DFT results

| Formula | Case | Theory | Remark | Core-level Ag 3d5/2 binding energy (from the Fermi level, calibrated to one measured line) [eV] | Core-level Ag 3d5/2 binding-energy shift (relative to the substrate's own line) [eV] |
|---|---|---|---|---|---|
| bare Ag(111) | surface Ag atom (bonded to H and 9 Ag; level with the adsorbate-free surface's top heavy atom; one of 4 alike) beside the adsorbed product of the step H2 → H* + H* (H2 dissociates at a bond to H), coverage 0.87 per nm² | RPBE ΔSCF on r2SCAN+rVV10 geometries | the product may have lower forms | 368.28 | -0.04 |